HSE06-D3(BJ)//r2SCAN+rVV10 predicts that MoO2Cl2 adsorbed on a full inhibitor layer of butyltrihydroxysilane (bound by Si(nBu)(OH)3 + OH* → SiC4H11O3* + H2O; 3.6 per nm²) on amorphous Al2O3 with 7.2 OH per 100 Å² of surface (cell footprint 1.11 nm²) (remark: not checked against measurements; includes a rearrangement of the surface; one patch of a glass that a learned potential made; the slab has a lower form) has an adsorption energy for molecular (undissociated) adsorption, negative if favorable of -0.76 eV.
RPBE//r2SCAN+rVV10 predicts that phenol adsorbed on clean Ru(0001) (cell footprint 1.01 nm²) (remark: not checked against measurements) has an adsorption energy for molecular (undissociated) adsorption, negative if favorable of -0.46 eV.
rev-vdW-DF2//r2SCAN+rVV10 predicts that (diethylamino)trimethylsilane adsorbed on amorphous HfO2 with 6.7 OH per 100 Å² of surface (cell footprint 1.19 nm²) (remark: not checked against measurements; one patch of a glass that a learned potential made) has an adsorption energy for molecular (undissociated) adsorption, negative if favorable of -0.92 eV.
optB88-vdW//r2SCAN+rVV10 predicts that HfCl4 adsorbed on (101) face of α-cristobalite (SiO2) bearing 4.9 single silanol groups per square nanometer (cell footprint 1.63 nm²) (remark: not checked against measurements) has an adsorption energy for molecular (undissociated) adsorption, negative if favorable of -1.13 eV.
r2SCAN+rVV10 gives H2 adsorbed on a full inhibitor layer of HCOOH (bound by HCOOH → CHO2* + ½ H2; 6.7 per nm²) on clean Cu(111) (cell footprint 1.48 nm²) (remark: this method missed its lab check on layers' densities and losses) an adsorption energy for molecular (undissociated) adsorption, negative if favorable of -0.10 eV.
ωB97M-V//r2SCAN+rVV10 predicts that Mo(CO)6 adsorbed on OH-passivated 4H-SiC(0001) (one Si–OH bond per topmost Si) (cell footprint 0.98 nm²) (remark: not checked against measurements; on the hexagonally stacked one of this polytype's two terraces) has an adsorption energy for molecular (undissociated) adsorption, negative if favorable of -0.44 eV.
r2SCAN+rVV10 predicts that MoO2Cl2 adsorbed on a full inhibitor layer of aniline (bound by aniline → C6H6N* + ½ H2; 2.6 per nm²), less one molecule per cell, on clean Mo(110) (cell footprint 1.54 nm²) (remark: not checked against measurements) has an adsorption energy for molecular (undissociated) adsorption, negative if favorable of -5.66 eV.
r2SCAN+rVV10 predicts that tetrakis(dimethylamido)hafnium adsorbed on a full inhibitor layer of acetylacetone (enol) (bound by Hacac → C5H7O2* + ½ H2; 3.4 per nm²) on TiN (100), bare (cell footprint 1.78 nm²) (remark: not checked against measurements; its electronic state is in doubt) has an adsorption energy for molecular (undissociated) adsorption, negative if favorable of -0.71 eV.
optB88-vdW//r2SCAN+rVV10 predicts that bis(cyclopentadienyl)dimethylhafnium adsorbed on a full inhibitor layer of butanal (bound by butanal → C4H7O* + ½ H2; 4.0 per nm²) on clean W(110) (cell footprint 1.48 nm²) (remark: not checked against measurements) has an adsorption energy for molecular (undissociated) adsorption, negative if favorable of -0.65 eV.
ωB97M-V//r2SCAN+rVV10 gives MoO2Cl2 adsorbed on a full inhibitor layer of ethanol (bound by EtOH + OH* → C2H5O* + H2O; 4.7 per nm²), less one molecule per cell, on amorphous Ta2O5 with 4.7 OH per nm² (1.27 nm² cell) (remark: not checked against measurements; one patch of a glass that a learned potential made; the slab has a lower form) an adsorption energy for molecular (undissociated) adsorption, negative if favorable of -1.16 eV.
optB88-vdW//r2SCAN+rVV10 predicts that H2 adsorbed on a full inhibitor layer of butanoic acid (bound by nPrCOOH + NH2* → C4H7O2* + NH3; 4.3 per nm²) on non-crystalline Si3N4 with 4.3 surface NH2 and 4.3 surface NH per square nanometer (cell footprint 1.16 nm²) (remark: r2SCAN+rVV10 missed its lab check on layers' densities and losses; one patch of a glass that a learned potential made; the slab has a lower form) has an adsorption energy for molecular (undissociated) adsorption, negative if favorable of -0.12 eV.
HSE06-D3(BJ)//r2SCAN+rVV10 gives tetrakis(dimethylamido)molybdenum adsorbed on OH-covered Cu2O(100) (5.6 bridging OH per nm²), a model for native Cu oxide (cell footprint 1.43 nm²) (remark: not checked against measurements) an adsorption energy for molecular (undissociated) adsorption, negative if favorable of -1.25 eV.
rev-vdW-DF2//r2SCAN+rVV10 gives (cyclopentadienyl)tris(dimethylamido)hafnium adsorbed on Si(100)-(2×1), with one H on each dimer atom (1.18 nm² cell) (remark: not checked against measurements) an adsorption energy for molecular (undissociated) adsorption, negative if favorable of -0.64 eV.